First-principles data

When tetragonal PaRh2B2C in I4/mmm is calculated with DFT (r2SCAN), the calculated bandgap is 0.00 eV.
We ran r2SCAN with spin-orbit coupling on orthorhombic BiHg2F5 in Amm2 and found that its single-axis share of the spin texture at the conduction band minimum in r²SCAN is 99 %, its spin splitting at the bottom of the conduction band with the r2SCAN meta-GGA is 14 meV, its VBM spin splitting (r2SCAN) is 12 meV, its r²SCAN conduction-band-edge Rashba constant is 0.20 eV Å and its valley splitting at the valence band maximum (r2SCAN) is 12 meV.
We ran DFT (r2SCAN) on Li2Ga3 in R-3m and found that its volume is 16.0 Å³ per atom.
We ran r2SCAN, quasi-harmonic to first order on cubic columbium carbide and found that its mean linear thermal expansion coefficient at 300 K from r2SCAN is 6.4 ppm/K, its average linear thermal expansion coefficient from 300 to 1000 K calculated with r2SCAN is 7.6 ppm/K and its r2SCAN-calculated mean Grüneisen constant at 300 K is 2.11. In the lab, it shows a linear thermal expansion coefficient of 6.84 10⁻⁶/K (face-centred cubic).
We ran DFT (r2SCAN) on CuSb2 in Pa-3 and found that its ρ_calc is 7.62 g/cm³, its energy above the lowest-energy combination of other phases is 103 meV per atom, its atomization energy per atom is 2.89 eV/atom and its N(EF) is 0.42 per eV per atom.
When tetragonal Zr2Pd2InSb in I-42d is calculated with DFT (r2SCAN), the maximum eigenvalue of the hole effective-mass tensor is 1.17 m₀, the splitting between the top two valence bands at the VBM is 0.00 eV, the minimum CB to CB+1 separation ΔE_min around the CBM is 0.00 eV, the minimum splitting between the top two valence bands near the VBM is 0.00 eV, the larger of the average electron and hole effective masses in r2SCAN is 1.02 m₀ and the electron–hole directional contrast (r2SCAN) is 1.3.
We ran r2SCAN+rVV10 on NiTl in P6/mmm and found that its signed spin polarisation of the current (majority +, minority −) is 0.0 %, its rms Fermi velocity is 5.94 10⁵ m/s, its lowest Drude plasma frequency in any crystal direction is 3.06 eV, its ρ × λ is 13.2 10⁻¹⁶ Ω m², its best-axis resistivity scaling figure of merit ρ0 × λ is 6.3 10⁻¹⁶ Ω m² and its ρλ along the worst axis is 29.1 10⁻¹⁶ Ω m².
We ran G0W0 from r2SCAN on LiNbO3-type zinc tin trioxide in R3c (start: r²SCAN) and found that its min. Eg^dir (G0W0, r2SCAN start) is 3.56 eV and its energy of the minimum direct gap above Eg in r²SCAN-based G₀W₀ is 0.00 eV. As measured, ZnSnO3 (R3c) has a band gap of 3.4 eV.
We ran DFT (r2SCAN) on tetragonal HfTi2B4 in P-4m2 and found that its formation energy from the elements is -0.93 eV/atom.
When tetragonal LaAu2Si2 in I4/mmm is calculated with DFT-PBEsol, the electrical resistivity at 300 K is 15.8 μΩ·cm.
We ran DFT (r2SCAN) on antiperovskite Mg3AsN (remark: without LO-TO splitting) and found that its maximum zone-center phonon frequency (no LO-TO splitting) is 556 cm-1.
When cubic LiScZrRu in F-43m is calculated with linear response in PBEsol, the electron-phonon mass enhancement parameter λ is 0.42.